Computed values

Task: estimate the r2SCAN+U result for FeHfO3 (Pnma, #62).
Answer: bulk modulus B 137 GPa

Task: estimate the DFT-PBEsol result for Mo2N (I4_1/amd, #141).
Answer: bulk modulus B 322 GPa
In experiments on Mo2N (phase not stated), the bulk modulus is 301 GPa.